1. ScZn2Te3Cl in P-6m2: PET-MAD-S 1.6 (machine-learned potential) lowest optical phonon frequency at Γ (imaginary shown as negative) -100.1 cm⁻¹
2. TiSiN₂O in Cc, No. 9, -1.2% biaxial strain in the (001) plane: MACE-MPA-0+D3(BJ) (machine-learned potential) (remark: doubtful: it relaxed to a cell whose proportions differ from the given one's by over 8%) lowest optical phonon frequency at Γ (imaginary shown as negative) 120.5 cm⁻¹
3. ordered CsPbCl₂.₅Br₀.₅ in Cmmm, No. 65: PET-OMat-S (machine-learned potential) lowest optical phonon frequency at Γ (imaginary shown as negative) -36.41 cm⁻¹
4. GaAl₂PAs₂ in I4̄m2, No. 119, +2% biaxial strain in the (001) plane: GGA-PBE lowest optical phonon frequency at Γ (imaginary shown as negative) 84.50 cm⁻¹
5. rutile (titanium dioxide), -3% biaxial strain in the (001) plane: GGA-PBEsol lowest optical phonon frequency at Γ (imaginary shown as negative) 86.31 cm⁻¹
6. Ba₂ZrPbO₆ in Fm3̄m, No. 225, -2% biaxial strain in the (111) plane: GGA-PBEsol lowest optical phonon frequency at Γ (imaginary shown as negative) -115.5 cm⁻¹, orientationally averaged electronic relative permittivity ε_r,∞ 5.133, mean long-wavelength refractive index 2.265, birefringence (n_e − n_o) 0.028
7. silicon carbide in P3m1, No. 156: SevenNet-0 (machine-learned potential) lowest optical phonon frequency at Γ (imaginary shown as negative) 162.6 cm⁻¹
8. AgF in Pm-3m, +1% biaxial strain in the (001) plane: PET-OMat-S (machine-learned potential) lowest optical phonon frequency at Γ (imaginary shown as negative) 112.1 cm⁻¹
9. TiNb₂TaC₄ in P2/m, No. 10: PET-OMat-S (machine-learned potential) lowest optical phonon frequency at Γ (imaginary shown as negative) 114.3 cm⁻¹
10. hcp Cu in P63/mmc, at 3 GPa: GGA-PBEsol lowest optical phonon frequency at Γ (imaginary shown as negative) 115.1 cm⁻¹
11. yttrium monochloride in P3̄m1, No. 164: rVV10 lowest optical phonon frequency at Γ (imaginary shown as negative) 36.46 cm⁻¹
12. wurtzite beryllium oxide, +2% uniaxial strain along [11-20]: GGA-PBEsol lowest optical phonon frequency at Γ (imaginary shown as negative) 321.9 cm⁻¹, orientationally averaged electronic relative permittivity ε_r,∞ 3.128 [experiment: unstrained BeO (P63mc): electronic permittivity = 2.9 (square of refractive index)]